Q: What does Boltzmann equation in r²SCAN give for AlVO₄ (P1̄, No. 2)?
A: The coherence fraction κC/(κP + κC) at 300 K from r2SCAN BTE calculations is 8.01 %, the ratio of largest to smallest principal lattice thermal conductivity at 300 K from the phonon Boltzmann equation at the r²SCAN level is 1.35, the 300 K lattice thermal conductivity (LTC) in the lowest-κ direction from r2SCAN Boltzmann transport calculations is 6.83 W/(m·K), the ⟨Γ/ω⟩ (phonon BTE, r2SCAN, 300 K) is 1.31 % and the directionally averaged lattice contribution to the thermal conductivity at 300 K (DFT, r2SCAN) is 8.08 W/(m·K).

Task: estimate the Boltzmann equation in r²SCAN result for Ag₂CdSnTe₄ (I4̄2m, No. 121).
Answer: coherence fraction κC/(κP + κC) at 300 K from r2SCAN BTE calculations 6.98 %, ratio of largest to smallest principal lattice thermal conductivity at 300 K from the phonon Boltzmann equation at the r²SCAN level 1.15, 300 K lattice thermal conductivity (LTC) in the lowest-κ direction from r2SCAN Boltzmann transport calculations 1.16 W/(m·K), ⟨Γ/ω⟩ (phonon BTE, r2SCAN, 300 K) 5.51 % and mean κ_lat at T = 300 K obtained by solving the phonon Boltzmann equation with r2SCAN force constants 1.28 W/(m·K)

Q: What does Boltzmann equation in r²SCAN+rVV10 give for CaCd₂Se₃ (Imm2, No. 44)?
A: The coherence fraction κC/(κP + κC) at 300 K from r2SCAN BTE calculations is 4.65 %, the ratio of largest to smallest principal lattice thermal conductivity at 300 K from the phonon Boltzmann equation at the r²SCAN level is 1.81, the 300 K lattice thermal conductivity (LTC) in the lowest-κ direction from r2SCAN Boltzmann transport calculations is 1.61 W/(m·K), the ⟨Γ/ω⟩ (phonon BTE, r2SCAN, 300 K) is 2.86 % and the mean κ_lat at T = 300 K obtained by solving the phonon Boltzmann equation with r2SCAN force constants is 2.08 W/(m·K).

Q: What does Boltzmann equation in r²SCAN+rVV10 give for Al₂BiP (I4̄2d, No. 122)?
A: The coherence fraction κC/(κP + κC) at 300 K from r2SCAN BTE calculations is 0.43 %, the ratio of largest to smallest principal lattice thermal conductivity at 300 K from the phonon Boltzmann equation at the r²SCAN level is 1.18, the 300 K lattice thermal conductivity (LTC) in the lowest-κ direction from r2SCAN Boltzmann transport calculations is 20.39 W/(m·K), the mean relative phonon linewidth at 300 K (dispersion-corrected r2SCAN) is 0.6 % and the mean κ_lat at T = 300 K obtained by solving the phonon Boltzmann equation with r2SCAN force constants is 22.87 W/(m·K).

Q: What does Boltzmann equation in r²SCAN+rVV10 give for AgIn2AsSe2 (I-4m2)?
A: The coherence fraction κC/(κP + κC) at 300 K from r2SCAN BTE calculations is 7.30 % and the ⟨Γ/ω⟩ (phonon BTE, r2SCAN, 300 K) is 4.67 %.

Task: estimate the Boltzmann equation in r²SCAN result for InSiO₃ (P3̄1m, No. 162).
Answer: coherence fraction κC/(κP + κC) at 300 K from r2SCAN BTE calculations 1.00 %, ratio of largest to smallest principal lattice thermal conductivity at 300 K from the phonon Boltzmann equation at the r²SCAN level 1.52, 300 K lattice thermal conductivity (LTC) in the lowest-κ direction from r2SCAN Boltzmann transport calculations 19.07 W/(m·K), r2SCAN average phonon linewidth-to-frequency ratio at 300 K 0.9 % and directionally averaged lattice contribution to the thermal conductivity at 300 K (DFT, r2SCAN) 25.63 W/(m·K)

Q: What does Boltzmann equation in r²SCAN give for La3Ge2Cl (Immm)?
A: The coherence fraction κC/(κP + κC) at 300 K from r2SCAN BTE calculations is 1.40 % and the ⟨Γ/ω⟩ (phonon BTE, r2SCAN, 300 K) is 1.08 %.

Q: What does Boltzmann equation in r²SCAN give for Sr₆ScGa(BO₃)₆ (R3̄, No. 148)?
A: The coherence fraction κC/(κP + κC) at 300 K from r2SCAN BTE calculations is 15.53 %, the ratio of largest to smallest principal lattice thermal conductivity at 300 K from the phonon Boltzmann equation at the r²SCAN level is 1.34, the 300 K lattice thermal conductivity (LTC) in the lowest-κ direction from r2SCAN Boltzmann transport calculations is 2.39 W/(m·K), the ⟨Γ/ω⟩ (phonon BTE, r2SCAN, 300 K) is 2.16 % and the directionally averaged lattice contribution to the thermal conductivity at 300 K (DFT, r2SCAN) is 2.67 W/(m·K).

Q: What does Boltzmann equation in r²SCAN give for CuMg2AlSe4 (I-42m)?
A: The coherence fraction κC/(κP + κC) at 300 K from r2SCAN BTE calculations is 2.42 %, the ratio of largest to smallest principal lattice thermal conductivity at 300 K from the phonon Boltzmann equation at the r²SCAN level is 1.04, the 300 K lattice thermal conductivity (LTC) in the lowest-κ direction from r2SCAN Boltzmann transport calculations is 5.42 W/(m·K), the ⟨Γ/ω⟩ (phonon BTE, r2SCAN, 300 K) is 1.82 % and the directionally averaged lattice contribution to the thermal conductivity at 300 K (DFT, r2SCAN) is 5.5 W/(m·K).

Task: estimate the Boltzmann equation in r²SCAN result for Cu2TeSe3 (Cc).
Answer: coherence fraction κC/(κP + κC) at 300 K from r2SCAN BTE calculations 18.56 %, ratio of largest to smallest principal lattice thermal conductivity at 300 K from the phonon Boltzmann equation at the r²SCAN level 1.37, 300 K lattice thermal conductivity (LTC) in the lowest-κ direction from r2SCAN Boltzmann transport calculations 0.82 W/(m·K), ⟨Γ/ω⟩ (phonon BTE, r2SCAN, 300 K) 7.95 % and directionally averaged lattice contribution to the thermal conductivity at 300 K (DFT, r2SCAN) 0.921 W/(m·K)

Task: estimate the Boltzmann equation in r²SCAN+rVV10 result for ScInS3 (Cmc21).
Answer: coherence fraction κC/(κP + κC) at 300 K from r2SCAN BTE calculations 2.24 %, ratio of largest to smallest principal lattice thermal conductivity at 300 K from the phonon Boltzmann equation at the r²SCAN level 5.97, lowest directional κL at 300 K (r2SCAN+vdW) 1.39 W/(m·K), mean relative phonon linewidth at 300 K (dispersion-corrected r2SCAN) 1.8 % and mean κ_lat at T = 300 K obtained by solving the phonon Boltzmann equation with r2SCAN force constants 5.23 W/(m·K)

Q: What does Boltzmann equation in r²SCAN give for TiSn2O6 (P42/mnm)?
A: The coherence fraction κC/(κP + κC) at 300 K from r2SCAN BTE calculations is 2.85 %, the ratio of largest to smallest principal lattice thermal conductivity at 300 K from the phonon Boltzmann equation at the r²SCAN level is 1.21, the 300 K lattice thermal conductivity (LTC) in the lowest-κ direction from r2SCAN Boltzmann transport calculations is 17.60 W/(m·K), the ⟨Γ/ω⟩ (phonon BTE, r2SCAN, 300 K) is 1.43 %, the mean κ_lat at T = 300 K obtained by solving the phonon Boltzmann equation with r2SCAN force constants is 18.82 W/(m·K) and the direction-averaged κL (r2SCAN, 300 K, 20 nm grains) is 6.35 W/(m·K).

Q: What does Boltzmann equation in r²SCAN give for Ba2ZnGe2O7 (P-421m)?
A: The coherence fraction κC/(κP + κC) at 300 K from r2SCAN BTE calculations is 13.86 %, the ratio of largest to smallest principal lattice thermal conductivity at 300 K from the phonon Boltzmann equation at the r²SCAN level is 1.24, the 300 K lattice thermal conductivity (LTC) in the lowest-κ direction from r2SCAN Boltzmann transport calculations is 1.99 W/(m·K), the r2SCAN average phonon linewidth-to-frequency ratio at 300 K is 3.1 % and the mean κ_lat at T = 300 K obtained by solving the phonon Boltzmann equation with r2SCAN force constants is 2.30 W/(m·K).

Q: What does Boltzmann equation in r²SCAN+rVV10 give for Hg₂Zn₂Te₃Se (C2, No. 5)?
A: The coherence fraction κC/(κP + κC) at 300 K from r2SCAN BTE calculations is 9.80 %, the ratio of largest to smallest principal lattice thermal conductivity at 300 K from the phonon Boltzmann equation at the r²SCAN level is 1.25, the 300 K lattice thermal conductivity (LTC) in the lowest-κ direction from r2SCAN Boltzmann transport calculations is 0.79 W/(m·K), the ⟨Γ/ω⟩ (phonon BTE, r2SCAN, 300 K) is 4.90 % and the mean κ_lat at T = 300 K obtained by solving the phonon Boltzmann equation with r2SCAN force constants is 0.90 W/(m·K).

Task: estimate the Boltzmann equation in r²SCAN result for Cd₂ZnS₃ (Imm2, No. 44).
Answer: coherence fraction κC/(κP + κC) at 300 K from r2SCAN BTE calculations 0.80 %, ratio of largest to smallest principal lattice thermal conductivity at 300 K from the phonon Boltzmann equation at the r²SCAN level 1.18, 300 K lattice thermal conductivity (LTC) in the lowest-κ direction from r2SCAN Boltzmann transport calculations 9.30 W/(m·K), ⟨Γ/ω⟩ (phonon BTE, r2SCAN, 300 K) 1.01 % and directionally averaged lattice contribution to the thermal conductivity at 300 K (DFT, r2SCAN) 10.15 W/(m·K)

Task: estimate the Boltzmann equation in r²SCAN+rVV10 result for Ca4Se3S (R3m).
Answer: coherence fraction κC/(κP + κC) at 300 K from r2SCAN BTE calculations 3.27 %, ratio of largest to smallest principal lattice thermal conductivity at 300 K from the phonon Boltzmann equation at the r²SCAN level 1.69, 300 K lattice thermal conductivity (LTC) in the lowest-κ direction from r2SCAN Boltzmann transport calculations 2.95 W/(m·K), ⟨Γ/ω⟩ (phonon BTE, r2SCAN, 300 K) 1.69 %, mean κ_lat at T = 300 K obtained by solving the phonon Boltzmann equation with r2SCAN force constants 4.31 W/(m·K) and direction-averaged lattice thermal conductivity κL for 20 nm grains at 300 K from dispersion-corrected r2SCAN 2.28 W/(m·K)

As measured, C (diamond, Fd-3m) has a thermal conductivity of 2000 W/(m K) (293 K).
Task: estimate the Boltzmann equation in r²SCAN+rVV10 result for rhombohedral C60 polymer (C).
Answer: coherence fraction κC/(κP + κC) at 300 K from r2SCAN BTE calculations 0.00 %, ⟨Γ/ω⟩ (phonon BTE, r2SCAN, 300 K) 0.10 % and r²SCAN+rVV10 κl,avg at T = 300 K 143.4 W/(m·K)

Task: estimate the Boltzmann equation in r²SCAN result for BaTi₅O₁₁ (P2₁/c, No. 14).
Answer: coherence fraction κC/(κP + κC) at 300 K from r2SCAN BTE calculations 47.64 % and r2SCAN average phonon linewidth-to-frequency ratio at 300 K 4.8 %

Task: estimate the Boltzmann equation in r²SCAN+rVV10 result for Cd3ZnS4 (P-43m).
Answer: coherence fraction κC/(κP + κC) at 300 K from r2SCAN BTE calculations 2.14 %, ratio of largest to smallest principal lattice thermal conductivity at 300 K from the phonon Boltzmann equation at the r²SCAN level 1.00, 300 K lattice thermal conductivity (LTC) in the lowest-κ direction from r2SCAN Boltzmann transport calculations 9.38 W/(m·K), ⟨Γ/ω⟩ (phonon BTE, r2SCAN, 300 K) 0.85 % and mean κ_lat at T = 300 K obtained by solving the phonon Boltzmann equation with r2SCAN force constants 9.38 W/(m·K)

Q: What does Boltzmann equation in r²SCAN give for Cu2Al2TeSe3 (C2)?
A: The coherence fraction κC/(κP + κC) at 300 K from r2SCAN BTE calculations is 1.62 %, the ratio of largest to smallest principal lattice thermal conductivity at 300 K from the phonon Boltzmann equation at the r²SCAN level is 1.12, the 300 K lattice thermal conductivity (LTC) in the lowest-κ direction from r2SCAN Boltzmann transport calculations is 5.44 W/(m·K), the ⟨Γ/ω⟩ (phonon BTE, r2SCAN, 300 K) is 1.80 % and the directionally averaged lattice contribution to the thermal conductivity at 300 K (DFT, r2SCAN) is 5.75 W/(m·K).

Task: estimate the Boltzmann equation in r²SCAN result for langasite-type Sr₃Al₃TaSi₂O₁₄.
Answer: coherence fraction κC/(κP + κC) at 300 K from r2SCAN BTE calculations 20.33 %, ratio of largest to smallest principal lattice thermal conductivity at 300 K from the phonon Boltzmann equation at the r²SCAN level 1.49, minimum over directions of the r2SCAN lattice thermal conductivity (LTC) at 300 K 2.13 W/(m·K), ⟨Γ/ω⟩ (phonon BTE, r2SCAN, 300 K) 2.09 % and mean κ_lat at T = 300 K obtained by solving the phonon Boltzmann equation with r2SCAN force constants 2.47 W/(m·K)

Experiment gives AgInTe2 (I-42d) a thermal conductivity of 1.55 W/(m K) (chalcopyrite).
Q: What does Boltzmann equation in r²SCAN give for chalcopyrite AgInTe₂?
A: The coherence fraction κC/(κP + κC) at 300 K from r2SCAN BTE calculations is 4.57 %, the ratio of largest to smallest principal lattice thermal conductivity at 300 K from the phonon Boltzmann equation at the r²SCAN level is 1.11, the 300 K lattice thermal conductivity (LTC) in the lowest-κ direction from r2SCAN Boltzmann transport calculations is 1.80 W/(m·K), the ⟨Γ/ω⟩ (phonon BTE, r2SCAN, 300 K) is 5.25 % and the directionally averaged lattice contribution to the thermal conductivity at 300 K (DFT, r2SCAN) is 1.87 W/(m·K).

Q: What does Boltzmann equation in r²SCAN+rVV10 give for K₃SbS₄ (Cmc2₁, No. 36)?
A: The coherence fraction κC/(κP + κC) at 300 K from r2SCAN BTE calculations is 42.59 %, the ratio of largest to smallest principal lattice thermal conductivity at 300 K from the phonon Boltzmann equation at the r²SCAN level is 1.18, the 300 K lattice thermal conductivity (LTC) in the lowest-κ direction from r2SCAN Boltzmann transport calculations is 0.40 W/(m·K), the ⟨Γ/ω⟩ (phonon BTE, r2SCAN, 300 K) is 6.72 % and the r²SCAN+rVV10 κl,avg at T = 300 K is 0.40 W/(m·K).

Q: What does Boltzmann equation in r²SCAN give for LiNb3O8 (P21/c)?
A: The coherence fraction κC/(κP + κC) at 300 K from r2SCAN BTE calculations is 25.37 %, the ratio of largest to smallest principal lattice thermal conductivity at 300 K from the phonon Boltzmann equation at the r²SCAN level is 1.59, the 300 K lattice thermal conductivity (LTC) in the lowest-κ direction from r2SCAN Boltzmann transport calculations is 2.15 W/(m·K), the ⟨Γ/ω⟩ (phonon BTE, r2SCAN, 300 K) is 3.48 % and the directionally averaged lattice contribution to the thermal conductivity at 300 K (DFT, r2SCAN) is 2.7 W/(m·K).

Q: What does Boltzmann equation in r²SCAN+rVV10 give for chalcopyrite AgAlTe₂?
A: The coherence fraction κC/(κP + κC) at 300 K from r2SCAN BTE calculations is 5.60 %, the ratio of largest to smallest principal lattice thermal conductivity at 300 K from the phonon Boltzmann equation at the r²SCAN level is 1.08, the 300 K lattice thermal conductivity (LTC) in the lowest-κ direction from r2SCAN Boltzmann transport calculations is 1.44 W/(m·K), the ⟨Γ/ω⟩ (phonon BTE, r2SCAN, 300 K) is 2.71 % and the r²SCAN+rVV10 κl,avg at T = 300 K is 1.51 W/(m·K).

Q: What does Boltzmann equation in r²SCAN give for Mg₇SiN₆ (Ibam, No. 72)?
A: The coherence fraction κC/(κP + κC) at 300 K from r2SCAN BTE calculations is 10.36 %, the ratio of largest to smallest principal lattice thermal conductivity at 300 K from the phonon Boltzmann equation at the r²SCAN level is 1.26, the 300 K lattice thermal conductivity (LTC) in the lowest-κ direction from r2SCAN Boltzmann transport calculations is 7.38 W/(m·K), the ⟨Γ/ω⟩ (phonon BTE, r2SCAN, 300 K) is 1.89 % and the mean κ_lat at T = 300 K obtained by solving the phonon Boltzmann equation with r2SCAN force constants is 8.58 W/(m·K).

Experiment gives SnO2 (P42/mnm) a thermal conductivity of 30.3 W/(m K) (ceramic, 311 K, 98% SnO2, bulk density 6.62 g/cm3).
Task: estimate the Boltzmann equation in r²SCAN+rVV10 result for α-PbO2-type SnO2 (Pbcn).
Answer: coherence fraction κC/(κP + κC) at 300 K from r2SCAN BTE calculations 0.89 %, ratio of largest to smallest principal lattice thermal conductivity at 300 K from the phonon Boltzmann equation at the r²SCAN level 1.27, 300 K lattice thermal conductivity (LTC) in the lowest-κ direction from r2SCAN Boltzmann transport calculations 25.11 W/(m·K), ⟨Γ/ω⟩ (phonon BTE, r2SCAN, 300 K) 0.68 % and r²SCAN+rVV10 κl,avg at T = 300 K 28.14 W/(m·K)

Q: What does Boltzmann equation in r²SCAN give for Al2GeSe (I-42d)?
A: The coherence fraction κC/(κP + κC) at 300 K from r2SCAN BTE calculations is 1.13 %, the ratio of largest to smallest principal lattice thermal conductivity at 300 K from the phonon Boltzmann equation at the r²SCAN level is 1.05, the 300 K lattice thermal conductivity (LTC) in the lowest-κ direction from r2SCAN Boltzmann transport calculations is 21.65 W/(m·K), the ⟨Γ/ω⟩ (phonon BTE, r2SCAN, 300 K) is 0.76 % and the directionally averaged lattice contribution to the thermal conductivity at 300 K (DFT, r2SCAN) is 22.43 W/(m·K).

Experimentally, CdTe (F-43m) has a thermal conductivity of 0.0628 W/(cm K), or 6.28 W/(m K) (zincblende, approximate).
Task: estimate the Boltzmann equation in r²SCAN+rVV10 result for zinc-blende CdTe (F-43m).
Answer: coherence fraction κC/(κP + κC) at 300 K from r2SCAN BTE calculations 1.59 %, ratio of largest to smallest principal lattice thermal conductivity at 300 K from the phonon Boltzmann equation at the r²SCAN level 1.00, 300 K lattice thermal conductivity (LTC) in the lowest-κ direction from r2SCAN Boltzmann transport calculations 5.58 W/(m·K), ⟨Γ/ω⟩ (phonon BTE, r2SCAN, 300 K) 2.70 % and mean κ_lat at T = 300 K obtained by solving the phonon Boltzmann equation with r2SCAN force constants 5.58 W/(m·K)

Q: What does Boltzmann equation in r²SCAN give for Cu₂MgSiTe₄ (I4̄2m, No. 121)?
A: The coherence fraction κC/(κP + κC) at 300 K from r2SCAN BTE calculations is 1.00 %, the ratio of largest to smallest principal lattice thermal conductivity at 300 K from the phonon Boltzmann equation at the r²SCAN level is 1.26, the 300 K lattice thermal conductivity (LTC) in the lowest-κ direction from r2SCAN Boltzmann transport calculations is 5.26 W/(m·K), the ⟨Γ/ω⟩ (phonon BTE, r2SCAN, 300 K) is 1.20 % and the mean κ_lat at T = 300 K obtained by solving the phonon Boltzmann equation with r2SCAN force constants is 6.16 W/(m·K).

Q: What does Boltzmann equation in r²SCAN+rVV10 give for Ga₄GeSb₂Se (I4̄2m, No. 121)?
A: The coherence fraction κC/(κP + κC) at 300 K from r2SCAN BTE calculations is 1.18 %, the ratio of largest to smallest principal lattice thermal conductivity at 300 K from the phonon Boltzmann equation at the r²SCAN level is 1.07, the 300 K lattice thermal conductivity (LTC) in the lowest-κ direction from r2SCAN Boltzmann transport calculations is 9.41 W/(m·K), the mean relative phonon linewidth at 300 K (dispersion-corrected r2SCAN) is 0.9 % and the mean κ_lat at T = 300 K obtained by solving the phonon Boltzmann equation with r2SCAN force constants is 9.86 W/(m·K).

Q: What does Boltzmann equation in r²SCAN give for TiGe₂O₆ (C2/c, No. 15)?
A: The coherence fraction κC/(κP + κC) at 300 K from r2SCAN BTE calculations is 13.75 %, the ratio of largest to smallest principal lattice thermal conductivity at 300 K from the phonon Boltzmann equation at the r²SCAN level is 1.96, the 300 K lattice thermal conductivity (LTC) in the lowest-κ direction from r2SCAN Boltzmann transport calculations is 2.48 W/(m·K), the ⟨Γ/ω⟩ (phonon BTE, r2SCAN, 300 K) is 2.74 % and the directionally averaged lattice contribution to the thermal conductivity at 300 K (DFT, r2SCAN) is 3.4 W/(m·K).